DFT results

Calculations on C9H7FO2S (space group P-1) with r2SCAN+rVV10 yield a rate of change of the band gap with pressure of -169 meV/GPa, a calculated dE_g/d ln V of 2.10 eV, a calculated derivative of the smallest direct gap with respect to ln V of 1.23 eV and a K of 12.4 GPa.
Calculations on Sr₂YNi₂GaO₇ (space group Ima2) with r2SCAN+U yield a total magnetic moment per atom of 0.00 μB per atom.
With DFT (r2SCAN), we obtain for TaW7 (space group Im-3m) an intensity reflection coefficient at 450 nm of 53 %, an intensity reflection coefficient at 550 nm of 54 %, an intensity reflection coefficient at 633 nm of 58 % and an intensity reflection coefficient at 650 nm of 58 %.
Calculations on Sr2RhTeO6 (space group C2/m) with DFT (r2SCAN) yield a Rh 4d orbital occupancy per atom of 7.6, a rhodium 4d band centre (filled states only, valence band top at zero) of -1.82 eV, a Te 5s orbital occupancy per atom of 0.8, a tellurium 5s band centre (filled states only, valence band top at zero) of -10.77 eV, a Te 5p orbital occupancy per atom of 1.3 and a tellurium 5p band centre (filled states only, valence band top at zero) of -6.75 eV.
Calculations on Pb2MnReO6 (space group C2/m) with r2SCAN+U yield a calculated band gap with SOC of 0.00 eV.
With DFT (r2SCAN), we obtain for Pt₆SnBi intermetallic (space group P4/mmm) a product of resistivity and electron mean free path along the least favourable axis of 30.1 ×10⁻¹⁶ Ω m².
With r2SCAN+rVV10, we obtain for the barium palladium arsenide Ba₃Pd₂As₂ (space group Immm) a Ba 5p orbital occupancy per atom of 6.0, a barium 5p band centre (filled states only, Fermi level at zero) of -13.88 eV, a Pd 4d orbital occupancy per atom of 9.5, a palladium 4d band centre (filled states only, Fermi level at zero) of -2.87 eV, an As 4s orbital occupancy per atom of 1.8 and an arsenic 4s band centre (filled states only, Fermi level at zero) of -10.41 eV.
With r2SCAN+rVV10, we obtain for C₁₅H₁₇CuN₅O (space group P2₁) a μ0M of 0.033 T.
Calculations on the barium gold fluoride BaAuF₆ (space group C2/m) with DFT (r2SCAN) yield a mean-field ordering temperature of 2.7 K, a Curie–Weiss temperature of -0.94 K and a magnon bandwidth of 2.0 meV.
Calculations on C₁₉H₁₇NO₂ (space group P1̄) with r2SCAN+rVV10 yield an average C Bader charge of 0.15 e, an average H Bader charge of 0.05 e, an average O Bader charge of -1.23 e and an average N Bader charge of -1.33 e.
With DFT (r2SCAN), we obtain for Pd2NiAl (space group Fm-3m) a Pd 4d orbital occupancy per atom of 9.4, a palladium 4d band centre (filled states only, Fermi level at zero) of -3.66 eV, a Ni 3d orbital occupancy per atom of 8.9, a nickel 3d band centre (filled states only, Fermi level at zero) of -1.14 eV, an Al 3p orbital occupancy per atom of 2.2 and an aluminum 3p band centre (filled states only, Fermi level at zero) of -4.01 eV.
Calculations on SrCu₃Ga₂ intermetallic (space group Cmcm) with DFT (r2SCAN) yield a colour parameter L* of 81, a CIELAB a* of 2, a CIELAB b* of 9 and a C* (CIELAB color) of 10.
With r2SCAN + SOC, we obtain for Na₃Al₂(PO₄)₂F₃ (space group Cmc2₁) a valence-band spin splitting Δv of 0.00 meV and a spin-splitting energy ΔE (CB) of 0.00 meV.
Calculations on La₂Ni₄Sb₃As (space group P4̄m2) with DFT (r2SCAN) yield an intensity reflection coefficient at 450 nm of 41 %, an intensity reflection coefficient at 550 nm of 49 %, an intensity reflection coefficient at 633 nm of 49 % and an intensity reflection coefficient at 650 nm of 49 %.
With r2SCAN+U, we obtain for the silver cadmium iron fluoride AgCdFeF₆ (space group P4₂nm) a volume of 14.5 Å³/atom.
With DFT (r2SCAN), we obtain for Rh₂Zn₂Ga intermetallic (space group P4/mbm) a colour parameter L* of 75, a CIELAB a* of 1, a CIELAB b* of 4 and a C* (CIELAB color) of 4.